DFT results

When WMoS4 (P-3m1, #164) (evaluated at temperature T = 300 K) is calculated with r²SCAN+rVV10, the cubic anharmonic force as a percentage of the harmonic force at classical thermal displacements is 12, the percentage contribution of four-phonon processes to the scattering of heat-carrying phonons is 4 and the tunnelling contribution as a percentage of thermal conductivity is 0.00.